Calculated properties

Compound & Symmetry & Method & Mean interatomic distance between magnesium and its 5 nearest neighbouring atoms [angstrom] \\
\hline
MgGe2O5 & C2/c, #15 & HSE06 & 2.042 \\